Task: estimate the rev-vdW-DF2 result for the cleavage of adsorbed CH₃I into adsorbed CH₃ and one I adatom on the Si-terminated (021) face of TiSi₂ in the C49 structure (lattice constants ordered a < c < b).
Answer: d_TS(C-I), breaking bond 2.72 angstrom, modulus of the imaginary harmonic frequency of the transition structure on a rigid slab 279 1/cm, q_ads(TS), net Bader charge -0.35 e and zero-point energy correction to the forward activation energy -0.06 eV

Task: estimate the PBE0-D3(BJ) on r²SCAN+rVV10 geometries result for the reaction Si-C + NH3 → Si-NH2 + H-C of one molecule with one Si-C bond in hydrogenated amorphous silicon carbonitride (SiCN:H) with 21% H (modelled as Si46N32C26H28) (at one 1.92 Å bond picked for a low transition state, with the attacked Si bonded to 1 H, 1 N and 2 C, and the leaving C to 1 H and 3 Si at angles of 97°, 112° and 133° to the bond) (remark: barely checked against measurements; the glass is a bond-switching model; this glass's gap and easiest reactions may be those of defects; probably about 0.2 eV too low, to judge by coupled cluster on molecules).
Answer: transition state energy E_TS (referenced to the free gas and pristine glass) 0.39 eV and reaction barrier measured from the molecule's most stable state beside the bond 0.97 eV

Q: What does transition-state theory on ωB97M-V//r²SCAN+rVV10 give for the reaction O-H* + Hf(OtBu)4 → O-Hf(OtBu)3* + tBuOH (Hf(OtBu)4 = tetrakis(tert-butoxo)hafnium) at a full inhibitor layer of aniline (bound by aniline + OH* → C6H6N* + H2O; 4.2 per nm²), less one molecule per cell, on amorphous HfO₂ with 6.7×10¹⁴ OH/cm² (surface cell area 1.19 nm², p = 10 Pa) (remark: not checked against measurements; a surface atom is drawn up, over an unknown barrier; one patch of a glass that a learned potential made; with estimated vibrations)?
A: The decadic logarithm of the rate constant for release of the gaseous product from the surface in s⁻¹ at 250 °C is 12.4.

Q: What does DD-PBE0 on HSE06 geometries give for the (Siᵢ–In_Si) defect complex in c-Si (charge 0, spin 1/2, about Cs symmetry, nucleus: Si with 4 Si at 2.35 to 2.37 Å, 2.8 Å from the atom with the most spin) (remark: probably depends on the cell's size)?
A: The Voronoi spin population of the atom is 0.010 electrons.

Q: What does scalar-relativistic r²SCAN give for the scandium–lutetium neutral-atom pair in isolation (lowest-lying electronic state obtained)?
A: The energy separation of the two lowest-lying electronic configurations found at an internuclear distance of 0.9 Å is 0.43 eV, the energy separation of the two lowest-lying electronic configurations found at an internuclear distance of 1 Å is 0.44 eV, the energy separation of the two lowest-lying electronic configurations found at an internuclear distance of 1.1 Å is 0.17 eV, the energy separation of the two lowest-lying electronic configurations found at an internuclear distance of 1.2 Å is 0.71 eV, the energy separation of the two lowest-lying electronic configurations found at an internuclear distance of 1.3 Å is 0.67 eV and the energy separation of the two lowest-lying electronic configurations found at an internuclear distance of 1.4 Å is 0.61 eV.

Q: What does optB88-vdW on rev-vdW-DF2 geometries give for an ordered monolayer of the thiol C6H6S (R-SH → RS* + ½ H2, R = phenyl) on bare TiN(100) (3.74 molecules per nm², 1 per cell) (remark: this kind of calculation missed its lab check; such changes were mostly too negative; noisy by about 0.05 eV)?
A: The coating-induced work function change is 0.88 eV.

Task: estimate the optB88-vdW//rev-vdW-DF2 result for the Langmuir–Hinshelwood step HCOOH* + O* → HCOO* + OH* on the (110) surface of Mo precovered with 10.7 O per nm² (slab area 1.12 × 10⁻¹⁴ cm² per cell) (remark: the same calculation in rev-vdW-DF2 missed its lab check on clean surfaces' barriers; the layer rearranges into a lower form than its reference; the layer has a lower arrangement that the search missed).
Answer: activation barrier with respect to the separately adsorbed reactants 0.24 eV

Q: What does GGA-PBEsol give for rutile TiO2 with 2 Gd for Ti and 1 O vacancy in 16 formula units (lowest arrangement found, stress-free, space group P1, the ideal rutile cell's axes a ≤ b, single domain at 0 K and fixed strain) (remark: the same calculation in r2SCAN+rVV10 missed its lab check; the rutile cell is partly reconstructed; the rutile cell can't hold a distortion that may lower it; the cell is polar, so this may be a frozen ferroelectric's response; undoped rutile TiO2 comes out much too soft)?
A: The smallest principal component of the static permittivity tensor is 35.0, the intermediate principal component of the diagonalized static dielectric tensor is 75.4 and the maximum static dielectric eigenvalue ε_max is 134.

Task: estimate the r²SCAN+rVV10 result for wurtzite GaN with Be on 2.08% of the cation sites and O on 2.08% of the anion sites (stress-free, one quasi-random Ga47BeN47O cell) (remark: the same calculation in HSE06 missed its lab check).
Answer: theoretical bandgap (counting any defect levels) 2.39 eV

Q: What does LAK on r²SCAN geometries give for 7.6×10²⁰ cm⁻³ As-doped SiC (polytype 3C, F-43m, C-site dopant fraction 1.56%) (neutral dopants on a regular lattice, r2SCAN cell of the dopant-free crystal, SOC off) (remark: the same calculation in HSE06 missed its lab check)?
A: The electron conductivity effective mass is 0.348 m_e and the intraband plasma frequency is 1.73 eV.

Task: estimate the scalar-relativistic Hartree-Fock result for an isolated pair of neutral Ne and Fe atoms (lowest electronic state found, spin-unrestricted) (remark: unlike r2SCAN's).
Answer: number of unpaired electrons (n_α − n_β) at r = 1.1 Å 4 and number of unpaired electrons (n_α − n_β) at r = 1.2 Å 4

Q: What does harmonic transition-state theory on RPBE//rev-vdW-DF2 give for the reaction Sc(CH3CH(CH2)CH3)Cp2* → Sc(CH3C(CH2)CH3)Cp2* + H* on Al/Sc-terminated Al3Sc(111) (remark: a pose with a barely broken bond is lower)?
A: The log10 k_f(200 °C) in s⁻¹ is 11.0, the log10 k_f(300 °C) in s⁻¹ is 11.5 and the log10 k_f(400 °C) in s⁻¹ is 11.9.

Q: What does scalar-relativistic r²SCAN give for the Cu + Cu system (two neutral atoms in free space) (lowest potential curve found, separated-atom asymptote set to zero) (remark: not checked against measurements)?
A: The interatomic potential at 1.2 Å is 31.92 eV, the interatomic potential at 1.3 Å is 18.85 eV, the interatomic potential at 1.4 Å is 10.66 eV, the interatomic potential at 1.5 Å is 5.521 eV, the interatomic potential at 1.6 Å is 2.298 eV and the interatomic potential at 1.8 Å is -0.926 eV.

Q: What does LAK on r²SCAN geometries give for an In atom (bonded to 5 O at 2.04 to 2.27 Å) in a-InGaZnO₄ obtained at a quenching rate of 270 K ps⁻¹ (pristine structure from quench run 3) (remark: such values missed their lab check, which had only other elements; a learned potential made the glass; the sign means little, as η is near 1)?
A: The ¹¹⁵In nuclear quadrupole coupling constant (C_Q) is 242 MHz.

Task: estimate the r²SCAN+rVV10 result for the reaction O-H* + HfCl4 → O-HfCl3* + HCl at a full inhibitor layer of acetylacetone (enol) (bound by Hacac + OH* → C5H7O2* + H2O; 2.8 per nm²) on Cu2O(100) with 5.6 bridging OH per nm² (a model of copper's native oxide) (1.43 nm² cell).
Answer: r‡(H–Cl) for the reacting atoms 1.34 angstrom, r‡(Hf–O) for the reacting atoms 1.99 angstrom, r‡(O–H) for the reacting atoms 1.82 angstrom and r‡(Hf–Cl) for the reacting atoms 2.69 angstrom

Task: estimate the a collision-limit estimate on r²SCAN-D4//PBE0-D3(BJ) result for the gas-phase reaction Co(dmp)3 → Co(dmp)2 + dmp (dmp: 3-dimethylaminopropyl) (remark: not checked against measurements; a ground state's spin is unsure).
Answer: common logarithm of an upper bound on the high-pressure-limit rate constant in s⁻¹ at 200 °C 8.3, common logarithm of an upper bound on the high-pressure-limit rate constant in s⁻¹ at 300 °C 10.8 and common logarithm of an upper bound on the high-pressure-limit rate constant in s⁻¹ at 400 °C 12.5